## InGaZnO4 (amorphous, quench rate = 3 K/ps), Ga atom (bonded to 4 O; 3.26 Å from the defect) at interstitial H (charge +1; as a hydroxyl; nearest metals In at 2.3 Å, Zn at 2.4 Å, Zn at 2.4 Å, Ga at 2.7 Å and In at 2.8 Å)
r²SCAN results
remark: such values missed their lab check; a learned potential made the glass; includes a lasting rearrangement of the glass
⁷¹Ga quadrupole coupling constant (C_Q): 20.5 MHz
η (EFG): 0.66